Calculated properties

MgC2 (P42/mnm), (110) surface, 13.9 Å film
functional: HSE06 hybrid DFT
average nearest-neighbor distance: 1.547 angstrom
slab thickness d between the centres of the outermost atoms: 12.36 angstrom
minimum atomic pair distance r_min: 1.242 angstrom

Mo3Ru2Ni (P-6m2), (11-20) surface, 5.4 Å film
functional: r2SCAN meta-GGA
average nearest-neighbor distance: 2.510 angstrom
slab thickness d between the centres of the outermost atoms: 3.943 angstrom
minimum atomic pair distance r_min: 2.362 angstrom

AgZn2Ga(110) slab (P4/mmm, no. 123), t_film = 9.6 Å
functional: r2SCAN meta-GGA
average nearest-neighbor distance: 2.695 angstrom
slab thickness d between the centres of the outermost atoms: 7.456 angstrom
minimum atomic pair distance r_min: 2.662 angstrom

Ru2IrO6(10-10) slab (P-3m1, no. 164), t_film = 11.9 Å
functional: r2SCAN meta-GGA
average nearest-neighbor distance: 2.015 angstrom
slab thickness d between the centres of the outermost atoms: 11.21 angstrom
minimum atomic pair distance r_min: 1.802 angstrom